Simulation summary

[DFT (PBEsol)] lead dioxide (#62), Ir-on-Pb substitution, 1 out of 8: electronic density of states near the Fermi level (within about 0.4 eV) = 0.101 states/eV per atom
[DFT (PBEsol)] HfSn₂PtS₈ (hafnium tin platinum sulfide) (#156), Br-on-S substitution (site 6 of 8), 1 out of 24 (remark: doubtful: it includes the strain energy of another functional's geometry): substitutional energy = -0.03 eV
[HSE06+D3(BJ)] CdHg₂S₃ (cadmium mercury sulfide) (#5), neutral interstitial Cu atom, supercell size: 24 atoms: calculated maximum bandgap in the neighbourhood of the Fermi energy = 1.045 eV, calculated HOMO-LUMO gap = 0.000 eV
[PET-OMat-S (machine-learned potential)] Ba₂RhAuN (barium rhodium gold nitride) (#123): volume = 25.7 Å^3/atom
[BEEF-vdW] Zr₂Ta₃WC₆ (zirconium tantalum tungsten carbide) (#164), neutral interstitial O atom, supercell size: 36 atoms, reference: pure elements (remark: doubtful: it includes the strain energy of another functional's geometry): E_form = 1.60 eV
[r2SCAN meta-GGA] Hf2PbC (P63/mmc), (11-20) surface, 5.0 Å film: mean distance to the closest neighbouring atom = 2.385 Å, height difference between the highest and lowest nuclei in the film = 3.330 Å, separation of the closest pair of atoms = 2.137 Å
[HSE06 hybrid DFT] intermetallic ScRhNiZn (#216), Pd-on-Ni substitution, 1 out of 8: electronic density of states near the Fermi level (within about 0.4 eV) = 0.370 states/eV per atom
[TPSS] Rb₃TlTa₂S₂Br₁₀ (#25) (remark: doubtful): directional harmonic mean hole mass ⟨1/m_h*⟩⁻¹ = 1.302 mₑ
[r2SCAN meta-GGA] V2MoPd (P4/mmm), (110) surface, 10.8 Å film: work function = 4.55 eV
[r2SCAN meta-GGA] intermetallic Zr₈Cu₂GaPd (#89): electronic density of states near the Fermi level (within about 0.4 eV) = 1.160 states/eV per atom, Zr₄CuGa–Zr₄CuPd mixing energy (I422 endmembers as reference) = 17.14 meV per atom
[PBEsol+SOC] intermetallic Zr₂Co₂Au (100) (#127), 3.4 Å thick film: electronic density of states near the Fermi level (within about 0.2 eV) = 1.083 states/eV per atom, largest local magnetic moment (spin contribution) = 0.725 μ_B, maximum absolute site-resolved orbital moment m_orb = 0.057 μ_B
[PBEsol+SOC] TlFeBr3 (Pnma), (010) surface, 3.8 Å film: ionization potential (IP) = 4.80 eV